filled skutterudite YFe₄P₁₂; DFT (r2SCAN); elastic constant (C11): 345 GPa; elastic constant (C12): 76.9 GPa; elastic constant (C44): 122 GPa
RbAu4In2 (I4/mcm); DFT (r2SCAN); elastic constant (C11): 78.9 GPa; elastic constant (C12): 36.0 GPa; elastic constant (C13): 60.2 GPa; elastic constant (C33): 175 GPa; elastic constant (C44): 13.5 GPa; elastic constant (C66): 20.5 GPa
V₄Cr₃Ni (No. 47); DFT (r2SCAN); elastic constant (C11): 273 GPa; elastic constant (C12): 91.4 GPa; elastic constant (C13): 74.1 GPa; elastic constant (C22): 260 GPa; elastic constant (C23): 102 GPa; elastic constant (C33): 248 GPa
Nb₃V₃N (No. 227); DFT (r2SCAN); elastic constant (C11): 353 GPa; elastic constant (C12): 155 GPa; elastic constant (C44): 90.4 GPa
Y₃Rh₈In (No. 160); DFT (r2SCAN); elastic constant (C11): 261 GPa; elastic constant (C12): 130 GPa; elastic constant (C13): 116 GPa; elastic constant (C33): 272 GPa; elastic constant (C44): 54.1 GPa; elastic constant (C14): -9.4 GPa
CuMnV4O12 (C2); r²SCAN+U; elastic constant (C11): 119 GPa; elastic constant (C12): 49.8 GPa; elastic constant (C13): 43.6 GPa; elastic constant (C22): 89.8 GPa; elastic constant (C23): 39.7 GPa; elastic constant (C33): 109 GPa
Ba₃In₉Bi₂ (No. 71); DFT (r2SCAN); elastic constant (C11): 57.4 GPa; elastic constant (C12): 31.8 GPa; elastic constant (C13): 29.3 GPa; elastic constant (C22): 54.5 GPa; elastic constant (C23): 25.1 GPa; elastic constant (C33): 56.2 GPa
Pd₃Au₂Al (No. 65); DFT (r2SCAN); elastic constant (C44): 73.2 GPa; elastic constant (C55): 78.2 GPa; elastic constant (C66): 29.6 GPa
Sr2Ir2Al (Immm); DFT (r2SCAN); elastic constant (C44): 24.9 GPa; elastic constant (C55): 38.4 GPa; elastic constant (C66): 49.5 GPa
BiNiO(AsO₄) (No. 2); r²SCAN+U; elastic constant (C45): 22.3 GPa; elastic constant (C46): 0.2 GPa; elastic constant (C56): 7.3 GPa
Ni₃AuO (No. 221); DFT (r2SCAN); elastic constant (C11): 231 GPa; elastic constant (C12): 106 GPa; elastic constant (C44): 54.7 GPa
BiCoO(AsO4) (P-1); r²SCAN+U; elastic constant (C44): 38.0 GPa; elastic constant (C55): 40.4 GPa; elastic constant (C66): 33.9 GPa; elastic constant (C14): 5.4 GPa; elastic constant (C15): -5.3 GPa; elastic constant (C16): 8.0 GPa
CuPS₃ (No. 12); DFT (r2SCAN) (remark: elastically unstable); elastic constant (C44): -7.9 GPa; elastic constant (C55): 26.9 GPa; elastic constant (C66): 21.9 GPa; elastic constant (C15): -5.9 GPa; elastic constant (C25): 0.1 GPa; elastic constant (C35): 7.2 GPa
BaCu₂F₆ (No. 11); DFT (r2SCAN); elastic constant (C11): 72.0 GPa; elastic constant (C12): 34.7 GPa; elastic constant (C13): 41.9 GPa; elastic constant (C22): 79.1 GPa; elastic constant (C23): 39.7 GPa; elastic constant (C33): 68.0 GPa
Pd8InAl2 (C2/m); DFT (r2SCAN); elastic constant (C46): 9.3 GPa
AgMg₃(CO₃)₄ (No. 5); DFT (r2SCAN); elastic constant (C46): -16.8 GPa